DFT results

Formula, Space group, System, Method, Remark, Result
initially clean Al(110) surface with O at a coverage of 1.1 × 10¹⁴ cm⁻², -, "recoil ejection of O from the surface, outward normal impulse on an outermost oxygen atom bound to the surface via 3 aluminum neighbors, recoil energy 9.075 eV, one trajectory in a 0.90 nm² simulation cell at 0 K", r2SCAN molecular dynamics, -, sphere-integrated magnetic moment on the O after 5.24 fs 0.00 μ_B; sphere-integrated magnetic moment on the O after 10.98 fs 0.00 μ_B; sphere-integrated magnetic moment on the O after 16.57 fs 0.00 μ_B; sphere-integrated magnetic moment on the O after 24.68 fs 0.93 μ_B; sphere-integrated magnetic moment on the O after 34.31 fs 1.06 μ_B; sphere-integrated magnetic moment on the O after 47.81 fs 1.18 μ_B
OsSi, Pm-3m, "free-standing 2.97 nm thick (111) film, 35 atomic layers, both faces Si-terminated", r2SCAN, -, "relaxed interlayer spacing d_1,2 (layers numbered from the top) 0.849 Å; relaxed interlayer spacing d_2,3 (layers numbered from the top) 0.587 Å; relaxed interlayer spacing d_3,4 (layers numbered from the top) 1.085 Å"
wurtzite GaN, "P63mc, No. 186", "complex formed by a P substitutional on N and the F interstitial, spin state with total moment 1 μB for defect charge 0 and 0 μB for defect charge -1", DD-r2SCAN, one charge is never the lowest (negative U); such values missed their lab check, "reorganization energy in charge state 0, from the optimized geometry of charge state -1 0.70 eV; Huang–Rhys factor in charge state 0, starting from the geometry of charge state -1 18; effective vibrational energy ħΩ of the charge 0 state along the 0/-1 configuration coordinate 33 meV; reorganization energy in charge state -1, from the optimized geometry of charge state 0 0.99 eV; Huang–Rhys factor in charge state -1, starting from the geometry of charge state 0 23; effective vibrational energy ħΩ of the charge -1 state along the 0/-1 configuration coordinate 40 meV"
B-Nb2O5, -, "B substitutional on Nb, atoms exchanged with reservoirs of the pure elements", r2SCAN with HSE06 band edges, not checked against measurements, ΔHf (EF = E_VBM + Eg/2) 5.45 eV; favoured charge state with the Fermi energy at the middle of the band gap -2 e
amorphous In-Zn oxide (In:Zn = 1:2), -, "Zn atom (bonded to 4 O; 2.50 Å from the defect) at interstitial H (charge -1; as a hydroxyl; nearest metals Zn at 2.4 Å, Zn at 2.5 Å, Zn at 2.5 Å, Zn at 2.5 Å and In at 3.1 Å)", HSE06 on r2SCAN geometries, "such values missed their lab check; a learned potential made the glass; it may ionize in a larger cell; metals trap two of the electrons, and in HSE06 such forms are almost never as stable as charge +1; includes a lasting rearrangement of the glass", ⁶⁷Zn quadrupole coupling C_Q (eQV_zz/h) 21.2 MHz
"bare, unpassivated (101) surface of the anatase polymorph of TiO2", -, "surface Ti atom (bonded to 5 O, and to F of the adsorbate; 0.8 Å below the adsorbate-free surface's top heavy atom) beside intact adsorbed hexafluoroacetylacetone (enol), adsorption density 0.86 nm⁻²", PBEsol ΔSCF on r2SCAN+rVV10 geometries, "its lab check passed, but had no case like this; at best metastable, as a reacted form is lower; less sure, as electrons probably drifted into a level that the hole pulls down; less sure for a transition metal in a compound", Ti 2p3/2 binding energy shift relative to the substrate peak -0.19 eV
MeOH adsorbed on α-cristobalite SiO2(101) with 4.9 Si-H per nm², -, "coverage 0.61 per nm², intact", r2SCAN+rVV10, -, "Q_Bader(adsorbate), net -0.01 e; vacuum-level change caused by the adsorbate -0.03 eV"
rutile GeO2, P42/mnm, "Hg on Ge's site, charge +1, spin 1/2, about D2h symmetry, nucleus: Hg with 6 O at 2.00 to 2.08 Å, part of the defect and with the most spin", PBEsol on HSE06 geometries, -, Voronoi atomic spin population ρ 0.237 electrons
amorphous indium zinc oxide (In:Zn = 1:3 in atomic ratio) with interstitial hydrogen, -, "q = -1, hydroxyl site: O coordinated by Zn (2.00 Å), Zn (2.08 Å), Zn (2.10 Å), next O 2.09 Å away from H", r2SCAN, a learned potential made the glass; this method's wavenumbers just missed their lab check, harmonic ν(O-H) 3554 cm^-1; O-H bond length 0.972 Å; Bader charge of H 0.57 e
an extra Ti atom in amorphous Si2N2O, -, "charge +2, Fermi level at mid-gap, mean over cells' lowest sites", HSE06 on r2SCAN geometries, not checked against measurements; a learned potential made the glass; the guest binds to a flaw of the glass in some cells, E_sol vs. isolated Ti atom -4.26 eV
hydrogen-passivated Si(100)-2×1 surface with one H bonded to each dimer Si atom, -, "reaction Si-H* + AlCl3 → Si-Cl* + AlHCl2 (ligand's swap with surface hydrogen), simulation cell of area 1.18 nm²", HSE06-D3(BJ)//r2SCAN+rVV10, not checked against measurements, "reactant adsorption energy (negative if bound) -0.92 eV; reaction energy from separated reactants to separated products 0.51 eV; net energy change for adsorption plus surface reaction, starting from separated reactants and excluding product desorption -0.49 eV; energy change on desorption of the product molecule (adsorbed → gas) 1.00 eV"
"single titanium adatom at an A-type step, with its square microfacet, on Cu(111)", -, -, PBEsol, "the same calculation in r2SCAN+rVV10 missed its lab check on metal adatoms; the adatom is metastable, as it's lower once it enters or rearranges the surface", energy change on adsorbing a free atom at the step's foot (negative if bound) -4.870 eV
amorphous LaAlO3, -, "reaction Al-O + H2O → Al-OH + H-O of one molecule with one Al-O bond, at one 1.73 Å bond picked as typical, with the attacked Al bonded to 4 O, and the leaving O to 2 Al and 2 La at angles of 84°, 118° and 131° to the bond", r2SCAN+rVV10, this method missed its lab check on reaction energies; a learned potential made the glass; other bonds change too; the search is unsure in glasses with a metal; the attacked bond doesn't fully break, reaction energy relative to the gas-phase molecule and the pristine glass (negative = exothermic) 0.85 eV
wurtzite AlN with Mg on 8.33% of the cation sites and Ti on 8.33% of the cation sites, -, "(0001) film at -2% biaxial strain, one quasi-random Al40Mg4Ti4N48 cell, lowest unconstrained path found for polarization reversal in 48 formula units", r2SCAN+rVV10, not checked against measurements, polarization reversal barrier 88.0 meV per formula unit
monoclinic ZrO2, -, "complex formed by a Ge substitutional on Zr and a Nb substitutional on Zr, charge -2, spin 1/2, about C1 symmetry, nucleus: Nb with 7 O at 2.00 to 2.28 Å, part of the defect and with the most spin", r2SCAN on HSE06 geometries, "transition-metal guests' couplings missed their lab check; the orbital term is left out, and may be large; in a test radical the isotropic part was over 25% off the all-electron value", anisotropic hyperfine constant b of ⁹³Nb (A∥ = a + 2b) -84.2 MHz
"dimerized Si0.5Ge0.5(100) with OH at the Si end and H at the Ge end of each dimer, on alternating sides of the row", -, "etch step (*Ge)2(*GeH)Si(OH) + HF(g) + H2O(g) → (*Ge)2SiF(OH) + *GeH2 + H2O(g) (HF breaking the Si-Ge dimer bond, with H2O as the proton's relay), fourfold-coordinated Si, initially 1.66 Å from O and 2.39/2.39/2.46 Å from its Ge neighbors, 2.46 Å bond dissociates, 1.22 nm² simulation cell", rev-vdW-DF2//r2SCAN+rVV10, not checked against measurements; one random arrangement of the alloy, "E_coads (both molecules before reaction, negative when bound) -1.21 eV; reaction energy from separated reactants to separated products -1.24 eV; energy of the separated products relative to the separated reactants for the best site found -1.31 eV; energy of reaction from infinitely separated reactants to surface-bound products prior to desorption -1.49 eV; energy required to desorb the volatile reaction product 0.25 eV"
gaseous La(NH2)(NEtMe)2⁺, -, "doublet, cation of: amidobis(ethylmethylamido)lanthanum", ωB97X-D3(BJ), -, La Hirshfeld charge 0.91 e; Hirshfeld partial charge on the amido ligand -0.25 e; least positive Hirshfeld charge on one ethylmethylamido ligand -0.07 e; most positive Hirshfeld charge on one ethylmethylamido ligand 0.41 e; Hirshfeld atomic spin population of lanthanum 0.02; Hirshfeld spin density on the amido ligand 0.02
Os, P63/mmc, C trapped at a vacancy, RPBE on rescaled r2SCAN geometries, not checked against measurements, log10 of the vacancy concentration per host atom required to trap 50% of the C at 100 °C -24.0; log10 of the vacancy concentration per host atom required to trap 50% of the C at 400 °C -13.7; log10 of the vacancy concentration per host atom required to trap 50% of the C at 800 °C -9.0
zinc-blende GaAs, "F-43m, No. 216", "complex formed by a Te substitutional on As and the H interstitial, charge 0, C3v symmetry, local vibrational mode: the 2nd highest of 2, a bend or wag of H across its bond to Ga, 2-fold degenerate", r2SCAN, -, proportion of the vibrational mode's kinetic energy localised on the hydrogen of the defect 0.99
theta-Al2O3, -, "complex formed by a Hf substitutional on Al and the H interstitial, charge +1, spin 1/2, on the Al site with 6 O at a mean 1.93 Å, about Cs symmetry, nucleus: O with 1 H at 1.09 Å and 3 Al at 1.83 to 2.01 Å, 1.09 Å from the atom with the most spin", DD-PBE0 on HSE06 geometries, this charge is never the stable one, a_iso(¹⁷O) -168 MHz; A_dip(¹⁷O) (A∥ = A_iso + 2A_dip) -21.3 MHz; eQV_zz/h at the ¹⁷O nucleus -3.71 MHz; Voronoi atomic spin population ρ 0.130 electrons
hydroxylated m-HfO2(001) with 7.6 bridging OH groups per nm², -, "reaction O-H* + HfCl4 → O-HfCl3* + HCl (first ligand exchange), surface supercell of 1.06 nm²", r2SCAN+rVV10, this method missed its lab check on barriers; a higher saddle may lie on the way; a lower path may exist; the saddle covers only a later part of the step; the saddle covers only part of the step, reverse activation barrier measured from the adsorbed final state 0.63 eV
amorphous Ga-Zn oxide (Ga:Zn = 1:5), -, "Zn atom (bonded to 4 O at 1.93 to 2.08 Å), defect-free, quenched sample 7", r2SCAN, such values missed their lab check; a learned potential made the glass, ⁶⁷Zn quadrupole coupling C_Q (eQV_zz/h) 28.5 MHz; quadrupolar asymmetry 0.48
H_i close to the Ge(001)–GeO2 boundary, -, "EF at the VBM of Ge, vs. H2 molecules, 7.7 Å into the Ge from interface 2, bonded to 2 Ge (charge +1) and 1 Ge (charge -1)", HISS, one site in one model; not checked against measurements, formation energy (q = +1) 1.12 eV; formation energy (q = 0) 1.77 eV
"1T-ZrS2 monolayer, free-standing, with adjacent upper-face and lower-face S vacancies at minimum separation and one V atom", -, -, rev-vdW-DF2 on r2SCAN+rVV10 geometries, not checked against measurements; the empty opening is metastable; assumes that the spin changes freely, energy barrier for passing through the monolayer from the landing site 1.41 eV
solid Sn(C7H5O2)2(Me)2 (C7H5O2 has SMILES O=c1cccccc1[O-]), -, "molecular solid, P21/c, 4 f.u. per primitive cell", rev-vdW-DF2, -, mean bond length ⟨d(Sn–O)⟩ 2.215 Å; mean bond length ⟨d(Sn–C)⟩ 2.167 Å; shortest intermolecular d(O···H) 2.20 Å; shortest intermolecular d(C···H) 2.59 Å; intermolecular d_min(H···H) 2.24 Å; shortest intermolecular d(Sn···C) 4.39 Å
[WO2(C4H3O5)(OH)]²⁻ dianion in the aqueous phase, -, "distorted octahedral, singlet, ligand bound by 1 alcohol O and 2 carboxyl O; ligand, in any protonation state: L-malate", B3LYP-D4/C-PCM with no outer waters, -, interatomic distance between W and the ligand's alcohol O 1.957 Å; tungsten–carboxyl oxygen bond length 2.252 Å; d(W–O_oxo) 1.754 Å; bond distance between tungsten and the hydroxyl oxygen 1.944 Å
"4H-SiC(0001), with one OH on each top Si atom", -, "band of the bend of OH bonded to Mo and Si (the higher in wavenumber of 2 such; one mode per cell) at the reacting site after the step O-H* + MoO2Cl2 → O-MoO2Cl* + HCl, 1.0 nm² cell", r2SCAN+rVV10, an idealized termination; the product may have lower forms, harmonic normal-mode frequency 1076 cm^-1
unmodified iridium (111), -, "ordered monolayer of the phosphonic acid C6H6F9O3P (R-PO(OH)2 → RPO3H* + ½ H2, R = 1H,1H,2H,2H-perfluorohexyl)", BEEF-vdW on rev-vdW-DF2 geometries, "not checked against measurements; a thicker slab probably binds a little more strongly; a small difference, which magnifies errors", "incremental reaction energy per added molecule (2.24 → 2.62 nm⁻², negative if exothermic) -2.2 eV; incremental reaction energy per added molecule (2.62 → 3.14 nm⁻², negative if exothermic) -1.4 eV"
interstitial O atom in the vicinity of the a-Al2O3/a-InGaZnO4 interface, -, "on the a-Al2O3 side, 0.9 Å from interface 2, bonds: 2 O at charge +2, 3 Al at charge -2", HISS, one site in one model; shallow levels aren't counted; its depth differs with its charge, "most stable defect charge state with the Fermi energy at the amorphous InGaZnO4 valence-band edge 2 e; q(EF = E_CBM), a-InGaZnO4 -2 e"
amorphous InZnO_x (In/Zn = 5/1), -, "O atom (bonded to 2 In and 2 Zn at 2.05 to 2.18 Å), no defects, quench #6", r2SCAN, such values missed their lab check; a learned potential made the glass, NQCC C_Q for ¹⁷O -1.73 MHz; quadrupolar asymmetry 0.12
amorphous InGaZnO4, -, "one Ne atom, at one cell's lowest site, centred 2.39 Å from the nearest atom of the undisturbed glass, closest contact Ne to Zn 2.47 Å, at rest", r2SCAN+rVV10, a learned potential made the glass, Bader charge on Ne -0.06 e; largest atomic displacement u_max (glass atoms only) 0.19 Å; ΔE_strain of the amorphous host 0.06 eV
CH2CHC(ads) → CHCHC(ads) + H(ads) on the Pt(111) surface, -, -, rev-vdW-DF2, this method missed its lab check, activation energy from the adsorbed reactant 1.07 eV